Computed values

DFT (PBEsol) run on Mn3Fe2Ge3 [P63/mcm] finished: electronic DOS in a window of about ±0.4 eV centered on the Fermi energy = 0.776 states/eV per atom, spin polarisation of the electronic states near the Fermi level = -45.08 %, maximum local spin moment = 2.908 μB